BaRh2In5 in Immm, (010) surface, 11.7 Å film | r2SCAN meta-GGA | WF: 3.68 eV